We ran PBEsol on GaNiTa (space group F-43m, no. 216) (-2% (001) biaxial strain) (remark: without LO-TO splitting) and found that its highest optical phonon frequency at Γ is 288 1/cm.